We ran PET-OMat-S (machine-learned potential) on ordered In0.5Al0.5Sb (space group P-4m2, tetragonal) and found that its volume is 33.2 Å³ per atom.

When ordered BaMgAl0.5Ga2.5 (space group C222, orthorhombic) is calculated with DFT-PBEsol (remark: doubtful: it relaxed to a cell whose proportions differ from the given one's by over 8%), the volume is 23.1 Å³ per atom.

When ordered Cs0.2Rb0.8F (space group C2/m, monoclinic) is calculated with PBEsol+D3(BJ), the volume is 21.4 Å³ per atom.

When ScLiC (space group F-43m, cubic) (+1% strain applied along the [111] axis) is calculated with DFT-r2SCAN, the volume is 12.6 Å³ per atom.

When Ru2LaSiAs (space group I4mm, tetragonal) (6 GPa) is calculated with DFT-r2SCAN, the volume is 17.4 Å³ per atom.

We ran PET-MAD-S 1.6+D3(BJ) (machine-learned potential) on ordered Hg0.25Mg0.75S (space group R3m, rhombohedral) and found that its volume is 23.2 Å³ per atom.

When sodium bisulfide (space group I4/m, tetragonal) is calculated with DFT-PBEsol, the volume is 16.6 Å³ per atom.

We ran SevenNet-0 (machine-learned potential) on CaZnSiTe4 (space group I-4) and found that its volume is 34.2 Å³ per atom.

When SnSrF6 (space group R-3m, rhombohedral) is calculated with SevenNet-0 (machine-learned potential), the volume is 14.4 Å³ per atom.

We ran TPSS on Pt2MgSi (space group I4/mmm, tetragonal) and found that its volume is 14.7 Å³ per atom.

We ran DFT-r2SCAN on ordered Cd0.5Hg0.5Be2S3 (space group P3m1, trigonal) and found that its volume is 17.7 Å³ per atom.

When Mo5Ta (space group Cmmm, orthorhombic) is calculated with PET-OMat-S (machine-learned potential), the volume is 16.1 Å³ per atom.